DFT results

Crystal; Case; Functional; Remark; Result
the reaction CH2CHC(C)O* + O* → CHCHC(C)O* + OH* on Mo(321); -; rev-vdW-DF2; not checked against measurements; reaction energy E_rxn, non-interacting separate adsorbates 0.21 eV
bare Ge(100)-p(2×2), buckled-dimer reconstruction; "reaction HfCl3* → HfCl2* + Cl* (further dissociation; following HfCl4 → HfCl3* + Cl*; the grafted Hf is bonded to two Ge of the surface), periodic surface cell, 1.28 nm²"; rev-vdW-DF2//r2SCAN+rVV10; "not checked against measurements; other bonds change too"; energy change of the reaction 0.41 eV